{"compound": "aqueous cleavage of the Si-N bond of Si(SiH3)2(NH2)-NHSiH3 (a cluster model of silicon-rich nitride) by water", "system": "3 further explicit waters, in pure water, associative path", "method": "ωB97M-V/C-PCM//B3LYP-D4", "remark": "this method missed its lab check; ωB97M-V's Si-N barriers are far below those from measured etch rates", "activation free energy at 25 °C (largest rise from the reactants or any earlier minimum) [kJ mol⁻¹]": 84.6, "log10 of the Eyring rate constant per bond (s⁻¹) in pure water at 25 °C": -2.0}
{"compound": "3C-SiC", "space_group": "F-43m", "system": "B_Si–V_Si pair, 3C polytype, charge -1, spin 1, about Cs symmetry, nucleus: Si with 4 C at 1.84 to 1.90 Å, 3.73 Å from the atom with the most spin, mean of 2 alike", "method": "HSE06", "remark": "the ground state is unsure; may be spin-contaminated; the isotropic part lacks core polarization", "smallest-magnitude principal value of the ²⁹Si hyperfine tensor [MHz]": 14.5, "²⁹Si A-tensor principal component of second-largest magnitude [MHz]": 14.8, "²⁹Si HF tensor principal value A_ii (largest in magnitude) [MHz]": 15.9}
{"compound": "Sn_3 on single-layer WS2", "system": "lowest heaped or upright form", "method": "r²SCAN+rVV10", "shortest Sn-Sn distance in the cluster [Å]": 2.71, "shortest adsorbate–S(surface) distance [Å]": 2.85, "cluster net charge from Bader analysis [e]": 0.30, "net Hirshfeld spin moment of the cluster [μ_B]": 0.0, "cluster–support adhesion energy, E_adh (gas-phase cluster fixed in the adsorbed geometry as reference, positive for binding) [eV]": 0.81}
{"compound": "the reaction SiH3Cl* → SiH2Cl* + H* on Si-terminated tetragonal MoSi2(112) precovered with 4.0 PF3 per nm²", "system": "1.24 nm² cell", "method": "harmonic transition-state theory on rev-vdW-DF2", "remark": "this method missed its lab check on clean surfaces' barriers; the layer has a lower arrangement that the search missed; the search may have missed a lower arrangement of the layer", "base-10 logarithm of the reaction probability per incident gas molecule at 300 °C, if not blocked by the layer": -4.6}